Calculated properties

Sc4ZrZn in P4/mmm was studied in HSE06, where its calculated band gap Eg equals 0.00 eV.